Compound, Space group, System, Method, Remark, Result
LiNaRb2Se2, P-4m2, -, DFT-PBEsol, -, static relative permittivity 9.8
Ru4SrBaGe2AsP, Amm2, -, DFT (r2SCAN), -, V/N 20.0 Å^3/atom
GeS2, Fdd2, uniaxially strained by -1.6% along [010], r2SCAN-L, -, computed lowest direct bandgap 2.676 eV
Ru3Ti, Pm-3m, -, hybrid DFT (HSE06), -, density of states within about 0.2 eV of the Fermi energy 0.761 states/eV per atom; average vF 6.875 10⁵ m/s
Al5Ga2Sb7, R3m, -, DFT (r2SCAN), without LO-TO splitting, top zone-centre optical mode 332 1/cm
In4SbPBi2, I-4, -, vdW-DF2, -, V/N 38.8 Å^3/atom
Pt2NaKRb2C4, Cm, -, DFT (r2SCAN), doubtful, static relative permittivity 13.4
CsH2I, Pmmn, (001)-plane biaxial strain: +2.4%, PET-OMAD-S (machine-learned potential), -, energy relative to the unstrained structure 1.824 meV/atom; average of the two in-plane principal stresses (tension taken as positive) 0.388 GPa
PbCs2Cl2Br2, I4/mmm, -, DFT (LDA), -, direction-averaged hole mass mh (harmonic mean) 0.381 m_0
Al2InSc2N5, R-3m, (0001)-plane biaxial strain: -3.6%, PET-MAD-S 1.6 (machine-learned potential), -, "mean κ_lat (T = 300 K) 21.90 W/(m K); lattice thermal conductivity perpendicular to the c axis at 300 K 25.17 W/(m K); lattice contribution to the c-axis thermal conductivity at 300 K 15.36 W/(m K); mean phonon thermal conductivity κph at 300 K, excluding phonon-isotope scattering 21.92 W/(m K)"
InZnScLu, I4/mmm, (110)-plane biaxial strain: -3%, r2SCAN+SOC, -, density of states within about 0.2 eV of the Fermi energy 0.630 states/eV per atom; energy relative to the unstrained structure 10.40 meV/atom; average of the two in-plane principal stresses (tension taken as positive) -2.465 GPa
InPdO2, P6_3/mmc, -, SevenNet-l3i5 (machine-learned potential), -, B0 127 GPa
Ag2BaSi2, I4/mmm, lattice fixed to that of BaAg2Ge2, DFT-PBEsol, -, density of states within about 0.2 eV of the Fermi energy 0.373 states/eV per atom
HfPdCuSi2, I-4m2, -, DFT (r2SCAN), -, ΔEf -0.60 eV/atom
CaGeSe2, Pm, -, DFT-PBEsol, -, B0 44 GPa
ordered Hg0.125Zn0.875Te, P3m1, -, PET-MAD-S 1.6 (machine-learned potential), -, ΔEf -0.54 eV/atom